Computed values

[PET-OMAD-S (machine-learned potential)] tetragonal Y2Sc2InN5 (yttrium scandium indium nitride) (I4/mmm): cell volume per atom = 12.8 Å³/atom
[DFT (PBE)] Heusler Co2MnGa (Fm-3m), at 12 GPa: cell volume per atom = 11.1 Å³/atom